DFT results

monoclinic NbMo2Te6 (C2/m, No. 12) by r²SCAN+rVV10 -> Nb 4d orbital occupancy per atom 4.2, occupied Nb 4d band centre relative to EF -2.99 eV, Mo 4d orbital occupancy per atom 5.4, occupied Mo 4d band centre relative to EF -2.60 eV, Te 5s orbital occupancy per atom 1.8, occupied Te 5s band centre relative to EF -11.65 eV
tetragonal Mg4Pt5Zn (P4/mmm, No. 123) by r2SCAN meta-GGA -> real part of the dielectric constant at a wavelength of 633 nm -9.5, optical dielectric constant (imaginary part, 633 nm) 17
Ge(TeO3)2 (P21/c) by r2SCAN meta-GGA -> effective electron mass at 2° to the c direction 0.78 mₑ, electron effective mass at 2° from the normal to the bc plane 2.8 mₑ, electron mass parallel to the b-axis 6.1 mₑ
orthorhombic YbRhCu (Imma, No. 74) by r2SCAN meta-GGA -> size of the spin moment per ytterbium atom with spin-orbit interaction included 0.20 Bohr magnetons
rhombohedral BiSn2S4 (R-3m, No. 166) by r²SCAN+rVV10 -> free-carrier plasma frequency 2.78 eV, rms Fermi velocity ⟨v_F²⟩^(1/2) 3.47 ×10⁵ m/s, resistivity–mean free path product (ρλ) 23.3 ×10⁻¹⁶ Ω m², lowest Drude plasma frequency 2.63 eV, ωp,max 3.05 eV, ρ0λ along the best axis 19.4 ×10⁻¹⁶ Ω m²
monoclinic Ca3P2F (C2/c, No. 15) by r2SCAN meta-GGA -> formation enthalpy -2.0 eV per atom
NaErO2 (R-3m) by r2SCAN meta-GGA -> ⟨q_Bader⟩(Na) 0.86 e, ⟨q_Bader⟩(Er) 2.11 e, ⟨q_Bader⟩(O) -1.48 e
tetragonal Y3MgPd12 (P4/mmm, No. 123) by r2SCAN meta-GGA -> CIE 1976 lightness 76, a* (CIELAB colour) -4, b* (CIELAB color) -7, C* 8
monoclinic Rb3Tl3AgCl8 (C2/m, No. 12) by r²SCAN+rVV10 -> formation enthalpy -1.5 eV per atom
orthorhombic Sr2GaAlSe5 (Cmc21, No. 36) by r²SCAN+rVV10 -> average QTAIM atomic volume of Sr 19.0 Å3, average QTAIM atomic volume of Ga 13.8 Å3, average QTAIM atomic volume of Al 6.7 Å3, average QTAIM atomic volume of Se 33.4 Å3
rhombohedral La5Y3P8 (R-3m, No. 166) by r²SCAN+rVV10 -> La 5d orbital occupancy per atom 2.0, La 4f orbital occupancy per atom 0.2, occupied La 4f band centre relative to EF -1.28 eV, Y 4d orbital occupancy per atom 1.8, P 3p orbital occupancy per atom 4.0, occupied P 3p band centre relative to EF -1.72 eV
hexagonal MnPtSi (P-6m2, No. 187) by r2SCAN meta-GGA -> average volume per atom 15 Å3/atom